clean (111) facet of Cu, reaction Ru(tmm)(CO)3 → Ru(CO)3* + tmm* (Ru(tmm)(CO)3 = tricarbonyl(trimethylenemethane)ruthenium) at a full inhibitor layer of hexanethiol (bound by HexSH → C6H13S* + ½ H2; 6.1 per nm²), supercell area of 1.48 nm² by optB88-vdW//r2SCAN+rVV10 (remark: not checked against measurements; from a constrained structure, not a true saddle; the inhibitors move aside, over an unknown barrier) -> energy of the transition state with respect to the separated reactants 7.84 eV, surface reaction barrier starting from the adsorbed state 8.21 eV, ΔE‡ shift of the TS level by the inhibitor (inhibited − uninhibited, best site on each) 7.95 eV
reaction SeCl2(g) + e⁻ → SeCl⁺(g) + Cl(g) + 2e⁻ by r2SCAN-D4//ωB97X-D3(BJ) (remark: not checked against measurements) -> thermodynamic energy threshold E_thr at 0 K 11.75 eV
gaseous CHClBrI, name: bromochloroiodomethane by ωB97X-D3(BJ) -> energy of zero-point vibrations 0.513 eV, min. harmonic vib. freq. 144 cm-1, harmonic wavenumber of the highest-frequency mode 3213 cm-1
gas-phase dissociative electron attachment e⁻ + CF3CF=CH2 → CF3 + CH2=CF⁻, parent molecule: 2,3,3,3-tetrafluoropropene by CCSD(T)//ωB97X-D3(BJ) (remark: not checked against measurements) -> thermodynamic energy threshold E_thr at 0 K 3.09 eV
amorphous Ga-Zn oxide (Ga:Zn = 1:1), Zn atom (bonded to 4 O; 3.60 Å from the defect) at an O vacancy holding one H (charge -1; as H on metal; the missing O was bonded to 2 Ga and 2 Zn; nearest metals Ga at 1.5 Å, Ga at 1.6 Å, Zn at 1.9 Å, Zn at 2.4 Å and Zn at 2.9 Å) by HSE06 on r2SCAN geometries (remark: such values missed their lab check; a learned potential made the glass; metals trap two of the electrons, and in HSE06 such forms are almost never as stable as charge +1) -> ⁶⁷Zn NQCC (C_Q) -16.8 MHz
one adsorbed Ir atom at an A-type step (square microfacet) of Ir(111) with an alternating Ir–Cu step edge by RPBE (remark: the same calculation in r2SCAN+rVV10 missed its lab check on metal adatoms; the added element's arrangement is assumed) -> step-foot adsorption energy, E_ads = E(slab+atom) − E(slab) − E(atom) -5.912 eV
gas-phase reaction IrO2 → IrO + O by rev-vdW-DF2//PBE0-D3(BJ) (remark: not checked against measurements; spin-orbit coupling is treated only roughly) -> ΔH_298K of reaction 615.8 kJ mol⁻¹
slab model of the orthorhombic Pca21 ZrO2 (011) surface (free-standing, 8 cation layers), c as polar axis, both surfaces NH-substituted (1 NH for 1 O per 38 Å² on each), P+ and P− faces as cut by r2SCAN on r2SCAN+rVV10 geometries (remark: not checked against measurements; the film left that phase as it relaxed, and what it became depends on the search; rough, as the bare film leaves this phase) -> reaction energy relative to the bare film per O replaced by NH, with NH3 consumed and H2O released (negative if favorable) 1.248 eV
Al_W at the (103)[010] symmetric tilt grain boundary in C11b WSi2, 1.00 nm² per solute atom by RPBE (remark: not checked against measurements) -> segregation energy at the most stable site, relative to a substitutional site in bulk WSi2 (negative = favorable segregation) -1.08 eV
fragmentation of MnS into manganese and sulfur atoms in the vapor phase by CCSD(T)//ωB97X-D3(BJ) (remark: not checked against measurements) -> bond strength (BDE, 0 K) 2.79 eV
an O vacancy near the interface of amorphous Al2O3 on ZnO(11-20), 3.8 Å into the ZnO from interface 1, total charge +1, reaction: H in the O vacancy → the vacancy + H on a nearby anion by HSE (remark: one path at one site in one model; not checked against measurements) -> ΔE‡ (forward) 2.03 eV
SiGe (F-43m) with Ga on 3.7% of the Ge sites (8.7×10²⁰ cm⁻³), ordered alloy, periodic array of neutral dopants, at the undoped r2SCAN lattice, no spin-orbit coupling by LAK on r2SCAN geometries (remark: not checked against measurements) -> EV − EF (undoped host with the same number of holes in jellium) 0.320 eV
t-Hf0.5Zr0.5O2:Gd (P42/nmc) with 12.5% Gd on the cation sublattice and 3.12% charge-compensating V_O on the O sublattice, epitaxially strained to the (001) plane of the polar phase at +2% biaxial strain, in its own lowest-energy orientation, single Hf14Zr14Gd4O62 SQS by r2SCAN+rVV10 (remark: the tetragonal cell is distorted, and is tetragonal only on average) -> density 7.941 g cm⁻³, effective frequency of the polar phonons 248 cm-1
Mo((CH3)3CN)2 adsorbed on Si-terminated tetragonal MoSi2(112) by rev-vdW-DF2 -> shortest Mo–Si bond length between adsorbate and surface 2.51 Å, shortest Mo_ads–Mo_surf distance 3.14 Å, shortest N–Si bond length between adsorbate and surface 1.72 Å, shortest N–Mo bond length between adsorbate and surface 2.38 Å, r_max(C–C), adsorbate-internal bonds 1.54 Å, maximum Mo–N bond distance in the adsorbate 2.12 Å
gaseous GeOI, name: iodooxogermanium by ωB97M-V//ωB97X-D3(BJ) (remark: spin-contaminated) -> O 2p contribution to the hole orbital after ionisation without geometry relaxation 53 %, I 5p contribution to the hole orbital after ionisation without geometry relaxation 20 %, Ge 4s contribution to the hole orbital after ionisation without geometry relaxation 16 %, Ge 4p contribution to the hole orbital after ionisation without geometry relaxation 8 %, root-mean-square orbital radius r_rms of the electron removed by vertical ionization 2.0 Å
amorphous Ta2O5 surface with an OH density of 4.7 nm⁻², reaction O-[C5H13O2Si]* + Hf(NMe2)4 → O-Hf(NMe2)3* + [C5H13O2Si]NMe2 (Hf(NMe2)4 = tetrakis(dimethylamido)hafnium) at a full inhibitor layer of trimethoxy(propyl)silane (bound by Si(nPr)(OMe)3 + H* → SiC5H13O2* + CH4O; 1.6 per nm²), 10 Pa gas pressure, 1.27 nm² cell by transition-state theory on r2SCAN+rVV10 (remark: not checked against measurements; an unconfirmed saddle; one patch of a glass that a learned potential made; other bonds change too; the separated products may be too high; the slab has a lower form; with estimated vibrations) -> log10 of the site-normalised net rate (s⁻¹) at 150 °C, parallel reactions not considered -19.5, log10 of the site-normalised net rate (s⁻¹) at 250 °C, parallel reactions not considered -17.1, log10 of the site-normalised net rate (s⁻¹) at 350 °C, parallel reactions not considered -15.4
bcc V(110) / bcc Mo(110) junction, layers bottom-up, max. strain 2.8%, close-packed directions parallel by GGA-PBEsol (remark: the same calculation in r2SCAN missed its lab check; an idealized interface) -> Wad (Mo on V) 6.26 J m-2
dimer-reconstructed Si0.5Ge0.5(100) bearing OH on Si and H on Ge in all dimers, in an alternating left-right pattern along the row, surface Ge atom (bonded to H and 2 Ge, and to C of the adsorbate; 1.4 Å below the adsorbate-free surface's top heavy atom) beside reacted CO2 (inserted into a surface Ge-Si bond), surface coverage 0.82 nm⁻² by PBEsol ΔSCF on r2SCAN+rVV10 geometries (remark: one random arrangement of the alloy; a 3p hole stands in for the 3d one; other products may be lower) -> Ge 3d5/2 binding energy (referenced to the vacuum level of the adsorbate-free surface, calibrated to one measured line) 33.85 eV, Ge 3d5/2 binding energy shift relative to the substrate peak 0.48 eV
molybdenum in place of an titanium atom in amorphous Ti35Al15N50, mean across local environments, one per site by r²SCAN (remark: not checked against measurements; a learned potential made the glass) -> formation energy of the substitutional atom, bulk Mo and Ti references 2.53 eV
gas-phase dissociative electron attachment e⁻ + InMe(iBu) → InMe + iBu⁻ by ωB97M-V//ωB97X-D3(BJ) (remark: not checked against measurements) -> thermodynamic energy threshold E_thr at 0 K 0.92 eV
Si3N4(0001) (β phase, NH2: 6.0 nm⁻², NH: 6.0 nm⁻²), Cl atom (in Cl3Hf; bonded to Hf) of the adsorbed product of the step N-H* + HfCl4 → N-HfCl3* + HCl, surface coverage 0.67 nm⁻² by r2SCAN ΔSCF on r2SCAN+rVV10 geometries (remark: its lab check passed, but had no case like this; the product may have lower forms) -> Cl 2p3/2 binding energy (referenced to the vacuum level of the adsorbate-free surface, calibrated to one measured line) 202.13 eV
amorphous SiO2 surface with an OH density of 4.1 nm⁻², reaction Ru(tmm)(CO)3 → Ru(tmm)(CO)2* + CO (Ru(tmm)(CO)3 = tricarbonyl(trimethylenemethane)ruthenium) at a full inhibitor layer of CF3COOH (bound by CF3COOH + OH* → C2O2F3* + H2O; 3.4 per nm²), supercell area of 1.45 nm² by HSE06-D3(BJ)//r2SCAN+rVV10 (remark: not checked against measurements; an unconfirmed saddle; one patch of a glass that a learned potential made; the slab has a lower form) -> energy of the transition state with respect to the separated reactants 1.80 eV, surface reaction barrier starting from the adsorbed state 2.32 eV, ΔE‡ shift of the TS level by the inhibitor (inhibited − uninhibited, best site on each) 0.86 eV
post-reaction complex of the ligand exchange TaF5 + Al(CH3)2Cl → TaClF4 + Al(CH3)2F in the gas phase, total electron spin 0 by ωB97X-D3(BJ) -> Al–F separation for the bond created by the reaction 1.85 Å, Mayer bond order of the Al–F bond formed in the reaction 0.53
clean Si(001)-(2×1) surface with Sb as the topmost atomic layer, reaction Si (adatom) + Sb (top layer) → Si (top layer) + Sb (adatom) (incorporation of an adatom), surface supercell of 2.36 nm² by RPBE//r2SCAN+rVV10 (remark: not checked against measurements; includes a rearrangement of the surface; its electronic state is in doubt) -> incorporation energy (negative if favourable) -0.46 eV
Ga2O3 in the amorphous phase, O atom (neighbours Ga at 1.82 Å (which has 5 O), Ga at 1.84 Å (4 O), Ga at 1.89 Å (4 O); 3.07 Å from the defect) at an O vacancy (charge +2; the missing O was bonded to 3 Ga; nearest metals Ga at 2.2 Å, Ga at 2.4 Å, Ga at 2.7 Å, Ga at 3.4 Å and Ga at 3.5 Å), broadening width 1 eV, energies corrected to reproduce the experimental peak in ZnO by r2SCAN with half a core hole (remark: such values missed their lab check; a learned potential made the glass) -> leading-edge position of the O K-edge XAS at σ_abs = 0.25 Mb 533.51 eV, O K-edge XAS centroid (528–548 eV) 539.57 eV, energy position of peak 1 of 3 in the O K-edge X-ray absorption near-edge structure 535.5 eV, position of the 2nd of 3 oxygen K-edge absorption peaks 537.1 eV, energy position of peak 3 of 3 in the O K-edge absorption spectrum 539.2 eV
formation of MoO(NH)Cl2* and HCl* from MoO(HCl)(NH)Cl2* on the Mo/N-terminated (001) facet of β-phase Mo2N by rev-vdW-DF2 (remark: this method missed its lab check; only an estimate, as no saddle converged) -> activation barrier relative to the adsorbed reactant 0.21 eV
monoclinic HfO2, B_Hf, net charge -1 e by r²SCAN -> Bader partial charge q on one hafnium atom lying 3.4 Å from the defect center 2.63 e, Bader partial charge q on one hafnium atom lying 3.6 Å from the defect center 2.66 e, Bader partial charge q on one hafnium atom lying 3.8 Å from the defect center 2.65 e, Bader partial charge q on one hafnium atom lying 3.9 Å from the defect center 2.65 e
CaF2-type CoSi2, r2SCAN lattice parameters and atomic positions by PBEsol + Boltzmann transport with a constant mean free path (remark: the same calculation in r2SCAN missed its lab check) -> nH(295 K) from the magnitude of the mean Hall coefficient 2.82 ×10²² cm⁻³, Hall mobility at 295 K divided by the mean free path in nm 2.40 cm2/V·s
gas-phase reaction Al(N(CH3)2)2Br → Al(N(CH3)2)Br + N(CH3)2 by ωB97M(2)//PBE0-D3(BJ) (remark: not checked against measurements) -> ΔH_298K of reaction 381.3 kJ mol⁻¹
aqueous [Ce(C2O4)(H2O)6]⁺, dodecahedral, doublet, ligand bound by 2 carboxyl O; ligand, in any protonation state: oxalate by ωB97M-V/SMD//B3LYP-D4 with no outer waters -> Ce partial atomic charge (IAO) 1.49 e, intrinsic atomic orbital charge on the oxalate ligand -1.46 e, average intrinsic atomic orbital (IAO) charge per coordinated water molecule 0.16 e, net atomic charge of the most positive H from IAO population analysis 0.429 e, net spin population (α − β) on Ce 1.01
Pt5ZnP [#123], r2SCAN lattice parameters and atomic positions by r²SCAN -> average Fermi velocity 5.76 ×10⁵ m/s
*CH2NH → *CH2 + *NH on the Si-terminated (10-12) facet of TaSi2 by RPBE//rev-vdW-DF2 (remark: the surface itself rearranges) -> activation barrier relative to the adsorbed reactant 1.05 eV, transition-state energy referenced to the vapor-phase reactant -0.14 eV